First-principles data

With optB88-vdW//rev-vdW-DF2, we obtain for the reaction Ir(cod)(Cp)* → Ir(cyclo[CCHCHCHCH])(cod)* + H* on Ir(211) precovered with 5.5 H per nm² (1.82 nm² cell, cod: 1,5-cyclooctadiene) (remark: the same calculation in rev-vdW-DF2 missed its lab check on clean surfaces' barriers; an adsorbate's ring lies on the surface, and has nearly left its metal; the barrier may be far too high, as the path may not begin at the reactant's lowest pose) an Ea from the adsorbed reactant of 0.66 eV.

Calculations on the dissociation of adsorbed NH3 to adsorbed NH2 and H on Ru(10-15) with 1.8 preadsorbed acetylacetonate ligands per nm² (1.69 nm² cell, acac: acetylacetonate) with rev-vdW-DF2 (remark: this method missed its lab check on clean surfaces' barriers) yield an Ea from the adsorbed reactant of 1.16 eV and a reverse activation energy relative to the separately adsorbed products of 1.47 eV.

Calculations on the elementary step AlH3(N(CH3)3)(ads) → AlH2(N(CH3)3)(ads) + H(ads) on Mo(110) bearing an Al precoverage of 14.3 nm⁻² (slab area 1.12 × 10⁻¹⁴ cm² per cell) with rev-vdW-DF2 (remark: this method missed its lab check on clean surfaces' barriers) yield an Ea from the adsorbed reactant of 0.34 eV, a transition-state energy referenced to the vapor-phase reactant of -1.36 eV and a transition-state destabilization relative to the clean surface, both energies referenced to the gas (positive = less stable) of 2.10 eV.

With r2SCAN+rVV10//rev-vdW-DF2, we obtain for bond cleavage in NH3* yielding NH2* and H* on the (111) facet of Rh after preadsorption of 1.9 C5H4Et per nm² (slab area 1.57 × 10⁻¹⁴ cm² per cell) (remark: the same calculation in rev-vdW-DF2 missed its lab check on clean surfaces' barriers; the slab's lower magnetic state isn't used) an Ea from the adsorbed reactant of 1.18 eV, a reverse activation energy relative to the separately adsorbed products of 1.25 eV and a transition-state energy referenced to the vapor-phase reactant of 0.35 eV.

Calculations on the dissociation step *SiClN(CH3)2 → *N(CH3)2 + *SiCl on the (110) facet of CoSi2 terminated by both Co and Si with optB88-vdW//rev-vdW-DF2 (remark: the same calculation in rev-vdW-DF2 missed its lab check) yield an Ea from the adsorbed reactant of 0.47 eV.

Calculations on the reaction Cu(hfac)(vtms)* → Cu(CF3C(O)CC(CF3)O)(vtms)* + H* on Al-terminated θ-CuAl2(001) precovered with 21.9 Cu per nm² (1.83 nm² cell, hfac: hexafluoroacetylacetonate, vtms: vinyltrimethylsilane, SiC5H12) with r2SCAN+rVV10//rev-vdW-DF2 (remark: the same calculation in rev-vdW-DF2 missed its lab check on clean surfaces' barriers; the surface itself rearranges; the layer rearranges into a lower form than its reference; it may split as it lands; counts from the reactant's rearranged layer; the top may be too high, as its layer is in a higher form than the reactant's; the layer is metastable) yield an Ea from the adsorbed reactant of 1.77 eV.

With rev-vdW-DF2, we obtain for the reaction Ru(Me-amd)2(CO)2* → Ru(Me-amd)(CO)2* + Me-amd* on Al-terminated RuAl(100) precovered with 1.9 Me-amd per nm² (1.61 nm² cell, Me-amd: N,N'-dimethylacetamidinate) (remark: this method missed its lab check on clean surfaces' barriers; DFT didn't follow the whole path) an Ea from the adsorbed reactant of 0.65 eV.

Calculations on the reaction Ni(iPr-amd)* → Ni* + iPr-amd* on Al-terminated Ni2Al3(10-11) (iPr-amd: N,N'-diisopropylacetamidinate) with r2SCAN+rVV10//rev-vdW-DF2 (remark: the same calculation in rev-vdW-DF2 missed its lab check) yield an Ea from the adsorbed reactant of 1.27 eV.

With optB88-vdW//rev-vdW-DF2, we obtain for the reaction SiH3N(CH3)2* → SiH2N(CH3)2* + H* on Si-terminated MnP-type RhSi(011) (axes b < a < c) precovered with 3.8 CH2CHCH2 per nm² (1.58 nm² cell) (remark: the same calculation in rev-vdW-DF2 missed its lab check on clean surfaces' barriers; the layer rearranges into a higher form than its reference, and a lower one may exist; an adsorbed state may be short-lived; it may split as it lands; the layer has a lower arrangement that the search missed) an Ea from the adsorbed reactant of 0.02 eV.

Calculations on the reaction Hf(CH3O)(MeCp)2(NH2)* → Hf(CH3OH)(MeCp)2(NH)* on Hf/N-terminated HfN(100) with r2SCAN+rVV10//rev-vdW-DF2 (remark: the same calculation in rev-vdW-DF2 missed its lab check; the barrier may be far too high, as the path may not begin at the reactant's lowest pose) yield an Ea from the adsorbed reactant of 3.13 eV.

With RPBE//rev-vdW-DF2, we obtain for the decomposition Al(CH3CH(CH2)CH3)2(EtCp)(a) → Al(CH3CH(CH2)CH3)2(a) + EtCp(a) on the (100) facet of NiAl, Al-terminated (remark: a bond is so stretched that an adsorbate may be little more than its pieces; an adsorbate's ring lies on the surface, and has nearly left its metal; the path may not begin at the reactant's pose; further bonds break past the saddle) an Ea from the adsorbed reactant of 0.54 eV.

Calculations on SiHBr2* dissociation to SiBr2* and H* on Mo/Si-terminated t-MoSi2(110) with RPBE//rev-vdW-DF2 yield an Ea from the adsorbed reactant of 0.69 eV.

Calculations on Al(CH3)I2* dissociating to AlI2* + CH3* on Al/Cu-terminated η2 CuAl(001) in the b < c < a axis convention with r2SCAN+rVV10//rev-vdW-DF2 (remark: the same calculation in rev-vdW-DF2 missed its lab check) yield an Ea from the adsorbed reactant of 0.62 eV and a transition-state energy referenced to the vapor-phase reactant of -1.76 eV.

With optB88-vdW//rev-vdW-DF2, we obtain for the surface reaction CH4* → CH3* + H* on Al3Sc (111), Al/Sc-terminated, carrying 8.6 CH3 per nm² beforehand (slab area 1.16 × 10⁻¹⁴ cm² per cell) (remark: the same calculation in rev-vdW-DF2 missed its lab check on clean surfaces' barriers) an Ea from the adsorbed reactant of 2.02 eV, a reverse activation energy relative to the separately adsorbed products of 1.17 eV, a transition-state energy referenced to the vapor-phase reactant of 1.79 eV and a transition-state destabilization relative to the clean surface, both energies referenced to the gas (positive = less stable) of 0.63 eV.

With optB88-vdW//rev-vdW-DF2, we obtain for SiH3N(C(CH3)(NCH3))(CH3)* → SiH2N(C(CH3)(NCH3))(CH3)* + H* over NiSi(010), Ni/Si termination, axes b < a < c (remark: the same calculation in rev-vdW-DF2 missed its lab check; it probably has a faster way to split) an Ea from the adsorbed reactant of 0.01 eV and a transition-state energy referenced to the vapor-phase reactant of -1.96 eV.

Calculations on the reaction AlI3* → AlI2* + I* on Al-terminated γ-TiAl(110) precovered with 4.4 N(CH3)2 per nm² (slab area 1.37 × 10⁻¹⁴ cm² per cell) with rev-vdW-DF2 (remark: this method missed its lab check on clean surfaces' barriers; the surface itself rearranges; the layer rearranges into a higher form than its reference, and a lower one may exist; the saddle has no imaginary mode on a rigid slab) yield an Ea from the adsorbed reactant of 1.04 eV.

Calculations on the reaction CCHC(O)O* → CHC* + CO2* on Pt(111) with RPBE//rev-vdW-DF2 yield an Ea from the adsorbed reactant of 0.94 eV.